Simulation summary

Calculations on an In atom (with a share of the trapped electrons; neighbours O at 2.06, 2.20, 2.27 and 2.54 Å; nearest metal In at 2.88 Å; 1.86 Å from the defect) at an O vacancy (charge 0; the missing O was bonded to 3 In; nearest metals In at 1.9 Å, In at 2.0 Å, In at 2.1 Å, Zn at 2.9 Å and Ga at 3.4 Å) in a-InGaZnO4 obtained at a quenching rate of 3 K ps⁻¹ with HSE06 on r²SCAN geometries (remark: such values missed their lab check, which had only other elements; a learned potential made the glass; the sign means little, as η is near 1) yield a quadrupole coupling C_Q of ¹¹⁵In of 320 MHz and a field-gradient asymmetry η of 0.93.